## LaF3(0001) slab, ligand transfer F* + SiCl2(CH3)2 → Cl* + SiFCl(CH3)2, which hands Cl to a top La atom (originally bonded to 9 F), periodic surface cell, 1.33 nm² in area
rev-vdW-DF2//r2SCAN+rVV10 results
remark: r2SCAN+rVV10 missed its lab check on barriers; other bonds change too
Ea from the adsorbed state: 0.64 eV
transition state energy with respect to the separated reactants: 0.09 eV
reverse barrier from the adsorbed products: 1.21 eV
overall barrier including desorption (largest rise from any state to a later one): 0.65 eV

## Si(100)-(2×1):H with one H per dimer atom, reaction Si-H* + SiH3Me → Si-SiH2Me* + H2 (SiH3Me = methylsilane), 1.18 nm² of surface per supercell
HSE06-D3(BJ)//r2SCAN+rVV10 results
remark: r2SCAN+rVV10 missed its lab check on barriers
activation barrier relative to the adsorbed state: 2.27 eV
ETS relative to the separated reactants: 1.91 eV

## unmodified (-111) face of monoclinic-phase HfO2, etch step CH3Cl(g) → CH3 (on 1 O) + Cl (on 1 Hf) (CH3Cl breaking its C-Cl bond), periodic surface cell, 1.31 nm² in area
rev-vdW-DF2//r2SCAN+rVV10 results
remark: not checked against measurements
Ea from the adsorbed state: 1.24 eV
transition state energy with respect to the separated reactants: 0.58 eV
reverse barrier: 2.22 eV
overall activation barrier (maximum energy increase from any state to a subsequent one): 1.24 eV

## hydroxyl-terminated monoclinic-phase ZrO2(001) carrying 7.5 bridging OH groups per nm², etch step *Zr + *OH + HF(g) → *Zr-F + H2O(g) (HF turning OH into H2O), periodic surface cell, 1.07 nm² in area
ωB97M-V//r2SCAN+rVV10 results
remark: not checked against measurements
Ea from the adsorbed state: 0.06 eV
transition state energy with respect to the separated reactants: -0.40 eV
reverse barrier from the adsorbed products: 0.39 eV

## β-Si3N4(0001) slab with surface densities of 6.0 nm⁻² for Cl and 6.0 nm⁻² for NH, reaction aniline → NHPh* + H* (by N-H scission, opening one of the surface's Si-N bonds), 1.50 nm² of surface per supercell
rev-vdW-DF2//r2SCAN+rVV10 results
remark: r2SCAN+rVV10 missed its lab check on barriers; a higher saddle may lie on the way
activation barrier relative to the adsorbed state: 2.72 eV
ETS relative to the separated reactants: 2.35 eV

## bare (110)-oriented rutile SnO2 surface, etch step CH3F(g) → CH3 (on 1 O) + F (on 1 Sn) (CH3F breaking its C-F bond), simulation box with 1.29 nm² in-plane area
r2SCAN+rVV10 results
remark: not checked against measurements; sensitive to the slab's thickness
Ea (from the adsorbed state): 1.48 eV
TS energy relative to isolated reactants: 0.54 eV
reverse barrier: 2.83 eV

## bare TiN(100) slab, reaction ZnEt2 → C4H9Zn* + H* (by C-H scission, on the surface's metal atoms; ZnEt2 = diethylzinc), 1.16 nm² of surface per supercell
r2SCAN+rVV10 results
remark: this method missed its lab check on barriers
activation barrier relative to the adsorbed state: 1.79 eV
ETS relative to the separated reactants: 0.51 eV

## otherwise H-passivated Si(001)-2×1 surface with non-rebonded SB steps, reaction Br* + H* → HBr(g) (recombinative desorption) at two neighbouring atoms of a step's edge (Si-Br and Ge-H), slab model with a 4.73 nm² lateral cell
r2SCAN+rVV10 results
remark: this method missed its lab check on barriers; a spin crossing wasn't calculated; a state with two lone dangling bonds may have a lower, spin-polarized form; its electronic state is in doubt; no saddle was found
ΔE‡: 2.88 eV

## otherwise H-covered diamond(001)-2×1, reaction Cl* + H* → HCl(g) (recombinative desorption) at the two atoms of one dimer (C-Cl and C-H), slab model with a 1.01 nm² lateral cell
HSE06-D3(BJ)//r2SCAN+rVV10 results
remark: r2SCAN+rVV10 missed its lab check on barriers; the products lie above the transition state; the saddle covers only part of the step
ΔE‡: 2.87 eV
overall energy barrier including desorption (largest rise from any state to a later one): 3.33 eV

## CH2-bridged OSG (SiCOH) with CH2 at 25% of the bridging sites (modeled as Si32C16O48H32), reaction Si-C + NH3 → Si-NH2 + H-C of one molecule with one Si-C bond, for the bond with the lowest-lying transition state identified
r2SCAN on r2SCAN+rVV10 geometries results
remark: barely checked against measurements; the glass is a bond-switching model; probably about 0.2 eV too low, to judge by coupled cluster on molecules
transition-state energy above the molecule's lowest state beside the bond: 0.75 eV

## α-cristobalite SiO2(101) with 4.9 single Si-OH groups per nm², reaction O-GaEt2* + H2O + H2O → O-GaEt(OH)* + C2H6 + H2O (co-reactant's ligand exchange; following O-H* + GaEt3 → O-GaEt2* + C2H6; the grafted Ga is bonded to one O and one OH of the surface), slab model with a 1.63 nm² lateral cell
ωB97M-V//r2SCAN+rVV10 results
remark: r2SCAN+rVV10 missed its lab check on barriers
Ea from the adsorbed state: 1.27 eV
ETS relative to separated reactants: -0.13 eV
reverse barrier from the adsorbed products: 0.89 eV

## hydrogenated amorphous silicon carbide (SiC:H) with 42% H (modelled as Si40C44H60), reaction Si-CH3 + HF → Si-F + CH4 of one molecule with one Si-CH3 bond, at the bond with the lowest transition state found
r2SCAN+rVV10 results
remark: barely checked against measurements; the glass is a bond-switching model; probably about 0.2 eV too low, to judge by coupled cluster on molecules
transition-state energy above the molecule's lowest state beside the bond: 1.60 eV